Computed values

With GW (G0W0@PBE), we obtain for cubic SrF2 (space group Fm-3m) (+1.5% biaxial strain in the (001) plane) a theoretical energy band gap of 9.77 eV. Calculations on SnSiSe4 (space group C2) (+1% biaxial strain in the (001) plane, other dimensions held) with AM05 yield a theoretical energy band gap of 0.92 eV. With HSE06@PBE, we obtain for WMoO6 (space group P21/m) a theoretical energy band gap of 2.63 eV. Calculations on Sr2BiNbO6 (space group Amm2) with r²SCAN+rVV10 yield a theoretical energy band gap of 3.36 eV. With rSCAN, we obtain for Li2TaTe2 (space group P-4m2) (in the unit cell of Li2VTe2) a theoretical energy band gap of 0.00 eV. Calculations on SbTaF8 (space group P2/m) with DFT-LDA yield a theoretical energy band gap of 2.26 eV. When GaN (P63mc) is measured, the band gap is 3.39 eV (bulk). Calculations on wurtzite GaN (space group P63mc) with HSE06 hybrid DFT yield a theoretical energy band gap of 3.24 eV. Measurements on Ta2O5 (phase not stated) at ambient pressure find a band gap of 3.9 eV. With r²SCAN+rVV10, we obtain for Ta2O5 (tantalum pentoxide) (space group I4/mmm) (at a pressure of 20 GPa) a theoretical energy band gap of 1.99 eV. Calculations on IrPtCuAl3 (space group P4mm) with DFT (PBEsol) yield a theoretical energy band gap of 0.00 eV. Experimentally, TiGe2 (Fddd) has a band gap of 0 eV (metallic, no gap). Calculations on TiGe2 (titanium digermanide) (space group I4/mmm) with optB86b-vdW yield a theoretical energy band gap of 0.00 eV. With r2SCAN meta-GGA, we obtain for ordered Hf1.5Ti0.5AlC (space group P-3m1) ((0001) plane strained biaxially by -0.75%) a theoretical energy band gap of 0.00 eV. With PBE0@PBE, we obtain for ordered AuCl0.5Br0.5 (space group I41md) ((001) plane strained biaxially by -2.4%) a theoretical energy band gap of 3.58 eV.